First-principles data

## amorphous InGaZnO4, O atom (bonded to 1 Ga and 2 Zn; to 1 In, 1 Ga and 2 Zn without the defect; 2.25 Å from the defect) at interstitial H (charge -1; as a hydroxyl; nearest metals Zn at 2.4 Å, Ga at 2.6 Å, In at 2.6 Å, In at 2.9 Å and Zn at 3.2 Å)
r2SCAN meta-GGA results
remark: such values missed their lab check; a learned potential made the glass; it may ionize in a larger cell; metals trap two of the electrons, and in HSE06 such forms are almost never as stable as charge +1; includes a lasting rearrangement of the glass
nuclear quadrupole coupling constant C_Q of ¹⁷O: 3.54 MHz
quadrupolar asymmetry: 0.69